Calculations on Gd2HfN3 (P-3m1, trigonal) with r²SCAN yield a calculated Eg (with SOC) of 0.00 eV. Calculations on TiPdAu4 (C2/m, monoclinic) with r²SCAN yield a calculated Eg (with SOC) of 0.00 eV. With r2SCAN+rVV10, we obtain for TaNbSe4 (C2/m) a calculated Eg (with SOC) of 0.00 eV. With HSE06, we obtain for Pt2Te3 (R-3m, rhombohedral) a calculated Eg (with SOC) of 0.00 eV. Calculations on Ta4AuC3 (P63/mmc, hexagonal) with r²SCAN yield a calculated Eg (with SOC) of 0.00 eV. Calculations on InSn2Bi (Pmmn, orthorhombic) with HSE06 yield a calculated Eg (with SOC) of 0.00 eV. Calculations on Fr3Mn2Br8 (R-3m, rhombohedral) with r2SCAN+U+rVV10 yield a calculated Eg (with SOC) of 0.00 eV. Calculations on MgRu2Sn (Fm-3m) with r²SCAN yield a calculated Eg (with SOC) of 0.00 eV. With r2SCAN+rVV10, we obtain for La3CoSb (Pnma, orthorhombic) a calculated Eg (with SOC) of 0.00 eV. With HSE06, we obtain for BaIr2BAs (I4mm, tetragonal) a calculated Eg (with SOC) of 0.00 eV. Calculations on TaNiS5 (Cmcm) with HSE06 yield a calculated Eg (with SOC) of 0.00 eV. With r²SCAN, we obtain for Ac4Cu3GaO12 (Im-3m, cubic) a calculated Eg (with SOC) of 0.00 eV. With r²SCAN, we obtain for Mg2AuZn (P21/m) a calculated Eg (with SOC) of 0.00 eV. With r²SCAN, we obtain for Ca3Au2Si4 (C2/m, monoclinic) a calculated Eg (with SOC) of 0.00 eV. With HSE06, we obtain for Cs4PmAc3S8 (R-3m, rhombohedral) (remark: 4f levels left out) a calculated Eg (with SOC) of 3.30 eV. Calculations on Zr6AuBi2 (P-62m, hexagonal) with r²SCAN yield a calculated Eg (with SOC) of 0.00 eV. With r²SCAN, we obtain for PtCu9Au2 (P4/mmm, tetragonal) a calculated Eg (with SOC) of 0.00 eV. Calculations on KLi6PtO6 (R-3m) with r²SCAN yield a calculated Eg (with SOC) of 0.00 eV. Calculations on MgPt4Zn8 (I4/mmm) with r²SCAN yield a calculated Eg (with SOC) of 0.00 eV. With r²SCAN, we obtain for Rh5PdPt6 (Immm, orthorhombic) a calculated Eg (with SOC) of 0.00 eV. With r²SCAN, we obtain for MnAu5 (P-62m, hexagonal) a calculated Eg (with SOC) of 0.00 eV. With r²SCAN, we obtain for Cu2Au8Zn3 (Cmmm, orthorhombic) a calculated Eg (with SOC) of 0.00 eV. With r²SCAN, we obtain for HfTiMn4 (R3m, rhombohedral) a calculated Eg (with SOC) of 0.00 eV. Calculations on Ca2ScIr4Ge3 (P-4m2, tetragonal) with r²SCAN yield a calculated Eg (with SOC) of 0.00 eV. Calculations on Y4CoAu (P-1) with r²SCAN yield a calculated Eg (with SOC) of 0.00 eV. Calculations on CoZnSb6 (C2/m) with r2SCAN+rVV10 yield a calculated Eg (with SOC) of 0.00 eV. With r²SCAN, we obtain for La5Fe2Bi (Fmmm) a calculated Eg (with SOC) of 0.00 eV. With r²SCAN, we obtain for CaAcOsO6 (P312) a calculated Eg (with SOC) of 0.00 eV. With HSE06, we obtain for YSnS (P4/nmm, tetragonal) a calculated Eg (with SOC) of 0.00 eV. With r²SCAN, we obtain for Sc2SnO2 (I4/mmm) a calculated Eg (with SOC) of 0.00 eV. Calculations on CaMgBi (I4/mmm, tetragonal) with HSE06 yield a calculated Eg (with SOC) of 0.00 eV. Calculations on Y8GeTe4S3 (R-3m, rhombohedral) with HSE06 yield a calculated Eg (with SOC) of 0.00 eV.